Computed values

DFT-PBEsol gives AgNiIn3 [P3m1] a calculated band gap of 0.00 eV.